[PET-OMat-S (machine-learned potential)] tetragonal RbK3Se2Br12 [P-4m2] (remark: doubtful: the cell and its end members may not have kept one structure): energy of mixing from K2SeBr6 and Rb2SeBr6 in the Fm-3m structure = 0.268 meV/atom
[r2SCAN+rVV10] tetragonal KRbSeBr6 [I-4m2]: energy of mixing from K2SeBr6 and Rb2SeBr6 in the Fm-3m structure = 0.529 meV/atom